compound, symmetry, system, method, result
TiCo8, I4/mmm, -0.8% uniaxial strain along [001], PBEsol+DMFT, largest long-lived d-shell local moment in the paramagnetic state 0.562 μ_B; instantaneous d-shell moment (maximum over sites) 1.608 μ_B; m*/m_band 1.876
Heusler NbCo2Al, Fm-3m, "-1.5% uniaxial strain along [001], other dimensions held", PBEsol+DMFT, largest long-lived d-shell local moment in the paramagnetic state 0.525 μ_B; instantaneous d-shell moment (maximum over sites) 1.705 μ_B; m*/m_band 1.948
FePd8Cu2, C2/m, -, PBEsol+DMFT, largest long-lived d-shell local moment in the paramagnetic state 3.030 μ_B; instantaneous d-shell moment (maximum over sites) 3.130 μ_B
BiNiO3, R3c, uniaxial [0001] strain of +2%, PBEsol+DMFT, largest long-lived d-shell local moment in the paramagnetic state 0.635 μ_B; instantaneous d-shell moment (maximum over sites) 1.385 μ_B; m*/m_band 2.715
Ir3Ni4, Imm2, -, PBEsol+DMFT, largest long-lived d-shell local moment in the paramagnetic state 0.261 μ_B; instantaneous d-shell moment (maximum over sites) 1.062 μ_B; m*/m_band 1.523
MgTaCo4Ga2, P4/mmm, uniaxial [110] strain of +0.75%, PBEsol+DMFT, largest long-lived d-shell local moment in the paramagnetic state 0.292 μ_B; instantaneous d-shell moment (maximum over sites) 1.400 μ_B; m*/m_band 1.579
Rh4CuAl3, R-3m, -, PBEsol+DMFT, largest long-lived d-shell local moment in the paramagnetic state 0.071 μ_B; instantaneous d-shell moment (maximum over sites) 1.127 μ_B; m*/m_band 1.097
TiMoAs, P-62m, -, PBEsol+DMFT, largest long-lived d-shell local moment in the paramagnetic state 0.104 μ_B; instantaneous d-shell moment (maximum over sites) 1.734 μ_B; m*/m_band 1.135
Ir3Co4, R3m, uniaxial [1-100] strain of +1%, PBEsol+DMFT, largest long-lived d-shell local moment in the paramagnetic state 0.919 μ_B; instantaneous d-shell moment (maximum over sites) 1.666 μ_B; m*/m_band 2.012
BeMnS2, I-42d, pressure: 1.5 GPa, PBEsol+DMFT, largest long-lived d-shell local moment in the paramagnetic state 4.755 μ_B; instantaneous d-shell moment (maximum over sites) 4.780 μ_B
ordered Ta0.25Nb0.75Au2, Immm, -, PBEsol+DMFT, largest long-lived d-shell local moment in the paramagnetic state 0.103 μ_B; instantaneous d-shell moment (maximum over sites) 1.772 μ_B; m*/m_band 1.097
Hf2Ti2BiSb, I4mm, -, PBEsol+DMFT, largest long-lived d-shell local moment in the paramagnetic state 0.268 μ_B; instantaneous d-shell moment (maximum over sites) 1.676 μ_B; m*/m_band 1.239